Computed values

Formula & Symmetry & Theory & net spin moment [μ_B/atom] \\
\hline
YIr3 & R-3m & r²SCAN & 0.00 \\
rubidium hexafluorotantalate(V) (RbTaF$_{6}$) & Fm$\bar{3}$m & GGA-PBE & 0.00 \\
BaCo$_{2}$Se$_{4}$ & I4/m & r²SCAN & 0.00 \\
spinel lithium zinc chloride & - & GGA-PBE & 0.00 \\
antimony telluride iodide (SbTeI) & C2/m & r2SCAN+D4 & 0.00 \\
g-tricarbon tetranitride & P$\bar{6}$m2 & r2SCAN+rVV10 & 0.00 \\
KFeO$_{3}$ & Fd$\bar{3}$m & GGA-PBE & 0.60 \\
MnP$_{2}$O$_{5}$F$_{2}$ & C2 & r2SCAN+U & 0.00 \\